P on Si sites at the (211) twin boundary in C11b MoSi2, on a Si site at a distance of 1.2 Å from the grain boundary plane, 1 solute atom per 0.85 nm² of boundary by DFT-r2SCAN (remark: not checked against measurements) => segregation energy from a substitutional site in bulk MoSi2 (negative if bound) -0.40 eV